Computed values

Q: What does rev-vdW-DF2 give for α-ZrNCl in Pmmn?
A: The heat of formation is -1.97 eV per atom.

Q: What does r2SCAN meta-GGA give for Na4PuO5 in I4/m?
A: The heat of formation is -2.27 eV per atom.

Q: What does r2SCAN meta-GGA give for LuPaRh2 in P2_1/m?
A: The heat of formation is -0.93 eV per atom.

Q: What does r2SCAN meta-GGA give for Cr2S2Cl in Pnma?
A: The heat of formation is -1.08 eV per atom.

Q: What does r2SCAN meta-GGA give for Sm30O44(O2) in C2/m?
A: The heat of formation is -3.66 eV per atom.

Q: What does r2SCAN meta-GGA give for Bi2TaO5F in Pc?
A: The heat of formation is -2.27 eV per atom.

Q: What does r2SCAN+U give for MnTiO2F2 in I4_1md?
A: The heat of formation is -3.10 eV per atom.

Q: What does r2SCAN+U give for NaBaVO4 in P3m1?
A: The heat of formation is -2.76 eV per atom.